Calculated properties

orthorhombic In3Na2Sn3 (Pmmm) by DFT (PBE) → density of states within about 0.4 eV of the Fermi level 0.477 states/eV per atom
HfMo2 (Fd-3m) by DFT (PBEsol) → density of states within about 0.4 eV of the Fermi level 0.585 states/eV per atom
Sn2Si3C4Ge (Cm) by DFT (PBEsol) → density of states within about 0.4 eV of the Fermi level 0.119 states/eV per atom
monoclinic HfN3Ti2 (P2/m), C at the N position (site 4 of 4), on 1 of 12 sublattice sites by DFT (PBE) → density of states within about 0.4 eV of the Fermi level 0.397 states/eV per atom
Mg2AuZnSn2 (R3m), Pb substituting for Mg (4-fold site), 1 in 8 by DFT (PBEsol) → density of states within about 0.4 eV of the Fermi level 0.291 states/eV per atom
hexagonal C2TiW (P-6m2) by r2SCAN meta-GGA → density of states within about 0.4 eV of the Fermi level 0.375 states/eV per atom
trigonal Mo3ReS7Te (P3m1), neutral vacant S site (site 6 of 7), 36-site supercell by r2SCAN meta-GGA → density of states within about 0.4 eV of the Fermi level 0.243 states/eV per atom
orthorhombic La3Sc (Imm2) by vdW-DF-cx → density of states within about 0.4 eV of the Fermi level 1.702 states/eV per atom
1T-niobium disulfide by r2SCAN meta-GGA → density of states within about 0.4 eV of the Fermi level 0.511 states/eV per atom
W3MoGeSi7 (Cm), neutral Mo-on-W antisite (site 1 of 3), 36-atom cell by rev-vdW-DF2 → density of states within about 0.4 eV of the Fermi level 0.141 states/eV per atom
orthorhombic AlCN3Nb3 (Pmm2), B at the C position, on 1 of 4 sublattice sites by r2SCAN meta-GGA → density of states within about 0.4 eV of the Fermi level 0.305 states/eV per atom
tetragonal FKNb4O5 (P4/mmm), B at the O position (4-fold site), 20% B doping by r2SCAN meta-GGA → density of states within about 0.4 eV of the Fermi level 0.385 states/eV per atom
AgRh (P4/mmm) by optB86b-vdW → density of states within about 0.4 eV of the Fermi level 1.303 states/eV per atom, spin polarisation near the Fermi level -22.60 %, largest spin moment on one atom 0.593 μB, Drude plasma energy (mean over directions) 6.407 eV, Drude plasma energy (in the basal plane) 6.901 eV, Drude plasma energy (along c) 5.281 eV
cubic CdLi2Pd (Fm-3m) by DFT (PBEsol) → density of states within about 0.4 eV of the Fermi level 0.320 states/eV per atom
orthorhombic Hg2K (Imma) by DFT (PBEsol) → density of states within about 0.4 eV of the Fermi level 0.472 states/eV per atom
A15 CoV3, Ga at the Co position, 12.5% Ga doping by DFT (PBEsol) → density of states within about 0.4 eV of the Fermi level 1.046 states/eV per atom
famatinite-type Cu3SbSe4, Br at the Se position, on 1 of 16 sublattice sites by PBE+D3(BJ) → density of states within about 0.4 eV of the Fermi level 0.453 states/eV per atom
rhombohedral Al2C3Hf5 (R-3m), Ta at the Hf position (site 1 of 3), 20% Ta doping by DFT (PBE) → density of states within about 0.4 eV of the Fermi level 0.310 states/eV per atom
rhombohedral Al3O6Ti (R3), neutral vacant Al site (site 1 of 3), 40-site supercell by r2SCAN+D3(BJ) (remark: doubtful) → density of states within about 0.4 eV of the Fermi level 0.116 states/eV per atom, spin polarisation near the Fermi level 82.89 %
orthorhombic PdSn4 (Ccce) by DFT (PBEsol) → density of states within about 0.4 eV of the Fermi level 0.379 states/eV per atom
orthorhombic HfIrO8Ru2 (Immm) by r2SCAN meta-GGA → density of states within about 0.4 eV of the Fermi level 0.581 states/eV per atom
Heusler LiPd2Ge (Fm-3m) by DFT (PBEsol) → density of states within about 0.4 eV of the Fermi level 0.462 states/eV per atom
orthorhombic Hg2Si2Sr (Imm2), Al at the Si position (5-fold site), doped with 25% aluminum, biaxially strained by -1.2% in the ordered crystal's own (001) plane by WC → density of states within about 0.4 eV of the Fermi level 0.313 states/eV per atom
1T-TiS2 (P-3m1), neutral Ti interstitial, 27-atom cell by optB88-vdW → density of states within about 0.4 eV of the Fermi level 0.453 states/eV per atom
hexagonal tungsten mononitride(10-10) (P6_3mc), 10.1 Å thick film by DFT (PBE) → density of states within about 0.4 eV of the Fermi level 0.617 states/eV per atom
cubic Mg3P4Sb2 (P-43m), neutral vacant Sb site (site 1 of 2), 36-site supercell by r2SCAN meta-GGA → density of states within about 0.4 eV of the Fermi level 0.200 states/eV per atom
trigonal Bi3Ga2In (P3m1), neutral vacant Bi site (next to 3 Ga and 1 In), 24-site supercell by SCAN → density of states within about 0.4 eV of the Fermi level 0.344 states/eV per atom
zirconium ditelluride, two-dimensional crystal by PW91 → density of states within about 0.4 eV of the Fermi level 0.295 states/eV per atom
TiMoS2Te2 (P3m1) by PBE+D3(BJ) → density of states within about 0.4 eV of the Fermi level 0.442 states/eV per atom
orthorhombic MoSi8W3 (Pmmm), Ge at the Si position (next to 5 Si and 5 W), on 1 of 16 sublattice sites by rev-vdW-DF2 → density of states within about 0.4 eV of the Fermi level 0.149 states/eV per atom
orthorhombic PtRu2 (Immm), neutral vacant Pt site, 27-site supercell by DFT (PBEsol) → density of states within about 0.4 eV of the Fermi level 0.957 states/eV per atom
trigonal Br6IrRu (P-31m) by DFT (PBEsol) → density of states within about 0.4 eV of the Fermi level 0.390 states/eV per atom